TlAgCdS$_2$ (space group P2/c) by GW (G0W0 from r2SCAN) → theoretical band gap 1.7 eV
Pt4Ag3 (space group R3) by HSE06 → theoretical band gap 0.0 eV